DFT results

With DFT (r2SCAN), we obtain for the (001) surface of Cu2MgO4 (I41/amd) a surface energy of 0.79 J/m².

With DFT (r2SCAN), we obtain for Ca24Ru5VO36 (P-3) (remark: the magnetic order is undecided) a magnetic moment of 0.05 μB per atom.

With r²SCAN+rVV10, we obtain for CaCr4C4 (I4/m) a formation energy of -0.09 eV per atom.

With DFT (r2SCAN), we obtain for Ho2Cu2Zn (310) (P4/mbm) a surface energy of 1.24 J/m².